Calculated properties

[r2SCAN] Ru₈B₃ (space group #194), (202̄1) face: surface formation energy = 2.87 J/m2
[r2SCAN+rVV10] CsSc₁₇Hf₅Se₂₄S₁₂ (space group #10): V/N = 26.2 Å³/atom
[an optimally tuned hybrid with spin-orbit coupling] Hg₂Al₄SnSiAs₈ (space group #5): calculated VBM–CBM gap = 1.39 eV
[r2SCAN] SrRh₃O₆ (space group #12): elongation of the Wulff polyhedron = 1, flatness of the equilibrium crystal shape = 1.43, fraction of the Wulff shape covered by the predominant {hkl} family = 39 %, weighted surface energy of the Wulff shape = 1.13 J/m2, formation energy E_f of 5 nm NPs = -1.282 eV/atom, ECS sphericity = 0.88